Calculated properties

Calculations on the (110) surface of Ba2LaAu (P4mm) (13.8 Å film) with PET-MAD-S 1.6 (machine-learned potential) yield a specific surface energy of 0.42 J m⁻².
With optPBE-vdW, we obtain for As-site Te in SnCdGePAs (P1) (substitution level 1/7) (remark: doubtful: it includes the strain energy of another functional's geometry) a substitutional energy of 0.08 eV.
With vdW-DF2, we obtain for the (010) facet of SnAuSbTe3 (P21/m) (t_film = 4.3 Å) a VBM depth below vacuum of 4.88 eV.
Calculations on Al2ZnSc3 (P4/mmm) with r²SCAN yield a unit cell dimension a of 3.303 Å and a length of lattice vector c of 10.43 Å.